DFT results

Q: What does HSE06 hybrid DFT give for tetragonal intermetallic HfAu (space group P4/nmm) (using the TaAu cell parameters)?
A: The lowest zone-centre optic mode frequency (negative when imaginary) is 69.70 cm^-1.